## Ca6SnGeO2 (Fm-3m)
HSE06 results
remark: doubtful: it includes the strain energy of another functional's geometry
alloy formation enthalpy from the Pm-3m parent compounds Ca<sub>3</sub>SnO and Ca<sub>3</sub>GeO: 5.250 meV atom⁻¹